Computed values

compound, space group, case, theory, remark, result
V_Ge near the SiO2/Si0.75Ge0.25(001) interface with Si0.75Ge0.25 coherently strained to Si, -, "2.1 angstroms inside the Si0.75Ge0.25 from interface 1, at a site with 1 Ge and 3 Si bonds", HSE06, one site in one model; one charge is only metastable; the defect moves or rebonds away from this site; includes a wider rearrangement of the stack; its rebonding leaves an atom further out short of a bond; this method missed its lab check; includes rebonding, vertical level above valence band of Si0.75Ge0.25 (charge +1 to 0) 0.27 eV; relaxation energy after the vertical transition (charge +1 to 0) 0.47 eV; mass-weighted displacement ΔQ between the charge states (+1/0) 3.3 amu^½ Å
unsupported (010) nanosheet comprising 6 cationic layers of antipolar Pbca-ZrO2, -, "indexing cell 10.1 Å × 5.3 Å × 5.1 Å, O-to-NH substitution density of 2 per 51 Å² per side", r²SCAN on r²SCAN+rVV10 geometries, not checked against measurements; the bare film is only metastable, "energy change from the bare film (per O replaced by NH, taking up NH3 and giving off H2O, negative if favorable) 0.976 eV"
Zn2SnO4 (P4122) with F on 6.25% of the O sites (3.1×10²¹ cm⁻³), -, "periodic array of neutral dopants, site beside 3 Zn and 1 Sn, at the undoped r2SCAN lattice, site symmetry 1, no spin-orbit coupling", LAK on r²SCAN geometries, "not checked against measurements; another form is close in energy, and other methods may prefer it", Fermi level above the conduction band edge (undoped host with as many electrons in jellium) 1.916 eV
RuO4 adsorbed on Ru(10-15) precovered with 8.9 NH per nm², -, 1.35 nm² cell, rev-vdW-DF2, "the layer rearranges into a higher form than its reference, and a lower one may exist", shortest bond from adsorbate Ru to surface Ru 2.55 Å; shortest bond from adsorbate O to surface Ru 1.96 Å; longest Ru-O bond length within the adsorbate 2.06 Å
ordered Ga0.25Al0.75P, "P-43m, cubic", "Ir(Al), chemically ordered alloy", HSE06, -, "distance from the Ir atom to its nearest neighbour, P (charge +2) 2.26 Å; displacement of the Ir atom from the lattice site (charge +2) 0.01 Å; distance from the Ir atom to its nearest neighbour, P (charge +1) 2.28 Å; displacement of the Ir atom from the lattice site (charge +1) 0.07 Å; distance from the Ir atom to its nearest neighbour, P (charge 0) 2.29 Å; displacement of the Ir atom from the lattice site (charge 0) 0.14 Å"
cubic diamond (C), -, "Mg(C)-Sn(C), charge +2, spin 1, about C3v symmetry, nucleus: C with 3 C at 1.50 to 1.51 Å and 1 Sn at 2.01 Å, with the most spin, mean of 3 alike", PBEsol on HSE06 geometries, probably depends on the cell's size, isotropic ¹³C hyperfine coupling a 10.7 MHz; axial ¹³C hyperfine coupling b (A∥ = a + 2b) 10.5 MHz; net spin on the atom (in its Voronoi cell) 0.177 electrons
interstitial oxygen near the Al2O3/Ge(001) heterointerface, -, "1.5 Å into the Ge from interface 2, the lower (001) face of Ge against Al2O3, bonded to 2 Ge at charge 0, bonded to 1 Al + 2 Ge at charge -2", HSE06, one site in one model; one charge is only metastable; not converged with the cell's size; this method missed its lab check, transition level above valence band of amorphous Al2O3 (0/-2) 3.16 eV; transition level below conduction band of amorphous Al2O3 (0/-2) 2.28 eV
V_N near the SiO2/Al0.25Ga0.75N interface on the polar faces of Al0.25Ga0.75N, -, "0.7 Å into the Al0.25Ga0.75N from interface 2, the N face, (000-1), of Al0.25Ga0.75N against SiO2, total charge +1, reaction: among the atoms of the N vacancy + H2, a step that breaks Al-H, Ga-H, Ga-H and Si-H and forms Al-H, Ga-H, Ga-H and Si-H", HSE06, one path at one site in one model; not checked against measurements, reaction energy (final less initial state) 0.00 eV
amorphous oxide of In and Zn in the atomic ratio 1:1, -, "O atom (neighbours Zn at 1.96 Å (which has 4 O), Zn at 1.98 Å (4 O), In at 2.09 Å (5 O), In at 2.28 Å (6 O)), sample 7, generated by quenching, no defect introduced, smeared by 1 eV, energy axis anchored to the peak position measured for ZnO", LAK with a full core hole on r²SCAN geometries, not checked against measurements; a learned potential made the glass, peak cross-section of the O K-edge absorption (1st of 3 peaks) 0.85 Mb; peak cross-section of the O K-edge absorption (2nd of 3 peaks) 0.94 Mb; peak cross-section of the O K-edge absorption (3rd of 3 peaks) 0.43 Mb
amorphous In-Ga-Zn oxide (In:Ga:Zn = 2:1:3), -, "O atom (bonded to 2 In and 2 Zn; 3.46 Å from the defect) at an O vacancy (charge 0; the missing O was bonded to 2 In, 1 Ga and 1 Zn; nearest metals In at 1.7 Å, Zn at 1.9 Å, Ga at 2.1 Å, In at 2.7 Å and Zn at 3.7 Å)", LAK on r²SCAN geometries, such values missed their lab check; a learned potential made the glass, quadrupole coupling C_Q of ¹⁷O 3.04 MHz
hydroxyl-terminated α-Al2O3(0001) at a bridging OH coverage of 15.3 nm⁻², -, "Ti atom (bonded to 4 O, and to O of the surface) of intact adsorbed Ti(OEt)4, adsorbed at an areal density of 0.73/nm²", r²SCAN+rVV10, -, shortest bond length Ti-O 1.80 Å; longest bond length Ti-O 1.87 Å; bond length Ti-O (to the surface) 2.25 Å; height above the adsorbate-free surface's top heavy atom 2.4 Å
[HfCl3(H2O)4]⁺(aq) + Cl⁻(aq) ⇌ [HfCl4(H2O)2](aq) + 2 H2O, -, -, ωB97M-V/C-PCM//B3LYP-D4 with no outer waters, the same calculation in ωB97M-V/SMD missed its lab check, log10 of the binding constant at 25 °C 7.6
zinc-blende InAs, "F-43m, cubic", "W(In), charge state +1, 2 unpaired electrons", r²SCAN, the host's gap nearly or wholly closes in this functional, on-site force constant of W (in any direction) 15.7 eV/Å²
bare (100) surface of TiN, -, "ordered monolayer of the thiol C8H18S (R-SH → RS* + ½ H2, R = octyl), 3.2 molecules/nm², 2 per cell", r²SCAN+rVV10 on rev-vdW-DF2 geometries, this kind of calculation missed its lab check; such changes were mostly too negative, change in work function on coating 1.00 eV
"fluorinated m-HfO2 (001) surface, bridging F density 7.6 nm⁻², following replacement of 1.9 O nm⁻² at 2 F per O", -, 1.05 nm² supercell, r²SCAN+rVV10, "a rebuilt layer, which a real surface needn't reach; from a provisional projection; the starting surface has a lower form", mean F-Hf ICOHP (added F bonded to 1 Hf) -7.35 eV; mean F-Hf bond order ICOBI (added F bonded to 1 Hf) 0.87
TiTaN2, I41/amd, "interstitial Na, an ordered alloy", PBEsol on r²SCAN geometries, not checked against measurements; it pushes an atom of Ti off its site, solution energy (against bulk Na) 9.25 eV
polar orthorhombic (Pca21) ZrO2 with Pr on 6.25% of the cation sites and compensating vacancies on 1.56% of the O sites, -, "zero pressure, one Zr30Pr2O63 SQS", HSE06 on r²SCAN+rVV10 geometries, not checked against measurements; 4f levels left out, computed band gap (counting any defect levels) 4.84 eV
aqueous cleavage of the Si-O bond of Si(OH)3-OB(OH)3⁻ (a cluster model of borosilicate glass) by H3PO4 with H3O⁺, -, "associative reaction path, 1 M etchant as a preformed complex, 3 added explicit waters", B3LYP-D4/C-PCM, this method missed its lab check, Gibbs energy rise at 25 °C (between the two points that set ωB97M-V's barrier) 69.1 kJ/mol
ligand-exchange pathway from Al(CH3)2Cl + SiH2I2 to Al(CH3)2I + SiH2ClI in the gas phase, -, -, transition-state theory with Eckart tunneling on r²SCAN-D4//ωB97X-D3(BJ), not checked against measurements, "log10 of the rate constant in cm³ molecule⁻¹ s⁻¹ (100 °C, high-pressure limit) -21.4; log10 of the rate constant in cm³ molecule⁻¹ s⁻¹ (200 °C, high-pressure limit) -20.1; log10 of the rate constant in cm³ molecule⁻¹ s⁻¹ (300 °C, high-pressure limit) -19.2; log10 of the rate constant in cm³ molecule⁻¹ s⁻¹ (400 °C, high-pressure limit) -18.6"
GaAs (gallium arsenide), "F-43m, cubic", "lattice As atom given an initial recoil energy, PKA bonded to 4 Ga, 144-atom supercell, T = 0 K, recoil about 3° off [110] and 33° from the direction to a bonded neighbor, impact parameter 0.2 Å with the As atom 4.0 Å ahead", r²SCAN molecular dynamics, -, greatest kinetic energy of any other atom (after a recoil of 18.8 eV) 4.8 eV
a shorted capacitor of tetragonal (P4mm) PbZr0.5Ti0.5O3 (001) between Pd(001) electrodes, -, "17 cation planes thick, ending in PbO, ordered alloy, fcc Pd strained to fit the film, single domain, at the interface that the polarization points away from", r²SCAN+rVV10, not checked against measurements; an interface reacted, distance from the film's outermost cations to the electrode's first plane 2.32 Å; buckling of the electrode's first plane 0.00 Å; Bader charge of the nearer half of the electrode 2.02 e/nm²; mean Bader charge of the film's outermost O -1.06 e; greatest height of the film's O beyond its outermost cations 1.30 Å
F⁻ attack on a Si(GeH3)(OH)2-GeH3 cluster representing SiGe with Si–Ge bond rupture in aqueous medium, -, "explicit solvation by 6 further H2O, 1 mol dm⁻³ etchant, by an associative mechanism", LC-ωPBE-D3(BJ)/SMD//B3LYP-D4, this method missed its lab check; ωB97M-V's barriers for Ge and SiGe are far above those from measured etch rates, "Gibbs energy barrier at 25 °C (largest rise from the reactants or any minimum reached first) 46.1 kJ/mol; log10 of the Eyring rate per bond in s⁻¹ (25 °C, 1 mol/L of etchant) 4.7"
wurtzite Zn0.67Mg0.33O:In with 4.17% cation-site substitution and 2.08% of cation sites vacant for charge compensation, -, "single-domain, fully relaxed Zn29Mg16In2O48 supercell, one special quasi-random structure", HSE06, the same calculation in r2SCAN+rVV10 missed its lab check, piezoelectric constant d31 -12.5 pm/V; piezoelectric constant d15 -8.6 pm/V
ordered Hf0.5Zr0.5O2, "Pc, monoclinic", "C(O)-Sr(Hf), polar orthorhombic phase, Hf and Zr in alternate (001) planes, charge -2, on the O site with 2 Hf at 2.12 to 2.24 Å and 2 Zr at 2.15 to 2.26 Å, atom: C with 1 O at 1.56 Å, 2 Zr at 2.10 to 2.32 Å, 1 Hf at 2.11 Å and 1 Sr at 2.54 Å, part of the defect", r²SCAN ΔSCF, such values missed their lab check, core-level C 1s binding-energy shift (relative to C on O's site at charge -2) 2.27 eV; initial-state part of the C 1s shift (relative to C on O's site at charge -2) 1.97 eV; final-state (screening) part of the C 1s shift (relative to C on O's site at charge -2) 0.30 eV
amorphous In-Ga-Zn oxide (In:Ga:Zn = 4:2:3), -, "O atom (bonded to 2 Ga and 1 Zn; 3.17 Å from the defect) at an O vacancy holding one H (charge -1; as H on metal; the missing O was bonded to 2 In and 2 Zn; nearest metals In at 1.7 Å, In at 2.1 Å, Zn at 2.3 Å, Zn at 2.3 Å and In at 3.2 Å)", LAK on r²SCAN geometries, "such values missed their lab check; a learned potential made the glass; metals trap two of the electrons, and in HSE06 such forms are almost never as stable as charge +1; the sign means little, as η is near 1", quadrupole coupling C_Q of ¹⁷O -4.75 MHz
amorphous In-Ga-Zn oxide (In:Ga:Zn = 1:2:1), -, "O atom (bonded to 1 In, 2 Ga and 1 Zn; 3.70 Å from the defect) at an O vacancy holding one H (charge +1; as H on metal; the missing O was bonded to 2 Ga and 1 Zn; nearest metals Ga at 1.6 Å, Zn at 2.6 Å, Ga at 2.7 Å, Ga at 2.9 Å and Ga at 3.1 Å)", r²SCAN, such values missed their lab check; a learned potential made the glass, quadrupole coupling C_Q of ¹⁷O 1.15 MHz; field-gradient asymmetry η 0.50
clean (111) surface of Cu2O, -, "intact adsorbed Mo(CO)6, adsorbed at an areal density of 0.81/nm²", r²SCAN on r²SCAN+rVV10 geometries, "another termination may be more stable; the surface is metastable, as it has a lower form; partly dissociated, with a bond stretched by over 18%; includes a rearrangement of the slab; a bond of the surface opens", shift of the vacuum level by the adsorbate (relative to the adsorbate-free surface) -0.04 eV
WCl5(a) → WCl4(a) + Cl(a) on Si-terminated t-WSi2(112) predosed to a coverage of 5.6 I atoms/nm², -, supercell area of 1.24 nm², harmonic transition-state theory on optB88-vdW//rev-vdW-DF2, "the same calculation in rev-vdW-DF2 missed its lab check on clean surfaces' barriers; the layer has a lower arrangement that the search missed; the surface itself rearranges; the layer rearranges into a higher form than its reference, and a lower one may exist; may include a further rebuilding of the surface; any barrier to entering the layer is left out; may be too fast, as any rise to the separated fragments isn't counted", "log10 of the reaction probability per collision from the gas (300 °C, if the layer doesn't block it) -2.1"
CH3CH(CH3)OH* → CH3C(CH3)OH* + H* on Cp-precovered Mo(110) (2.3 Cp/nm²), -, supercell area of 1.75 nm², optB88-vdW//rev-vdW-DF2, the same calculation in rev-vdW-DF2 missed its lab check on clean surfaces' barriers; the clean surface's cell may differ in width, "energy of the transition state less that on the clean surface, both relative to the gas 0.23 eV"
amorphous phase of CaMgSi2O6, -, "reaction Mg-O + NH3 → Mg-NH2 + H-O of one molecule with one Mg-O bond, at a 1.97 Å bond chosen for low product energy, attacked Mg: 4 O, leaving O: 1 Si + 2 Mg at 112° and 125° to the bond", r²SCAN on r²SCAN+rVV10 geometries, "barely checked against measurements; a learned potential made the glass; other bonds change too; probably about 0.2 eV too low, to judge by coupled cluster on molecules; the search is unsure in glasses with a metal; the attacked bond doesn't fully break", transition-state energy (relative to the free gas and the empty glass) 1.29 eV
V_O–H complex near the m-HfO2(001)/a-SiO2 interface, -, "z = 0.8 Å into m-HfO2, with z = 0 at interface 2", HSE06, one site in one model; the passivant doesn't stay bonded at the defect; includes a wider rearrangement of the stack; its depth differs with its charge; this method missed its lab check, transition level above valence band of monoclinic HfO2 (+3/+1) 3.01 eV
diamond cubic Si, Fd-3m, "S on Si's site next to interstitial Ni, charge 0, atom: Ni with 1 S at 2.17 Å and 5 Si at 2.29 to 2.60 Å, part of the defect", HSE06 ΔSCF on r²SCAN geometries, "such values missed their lab check, which had only other elements; one k-point can split like atoms by about 0.3 eV", core-level Ni 2p binding-energy shift (relative to interstitial Ni at charge 0) 0.24 eV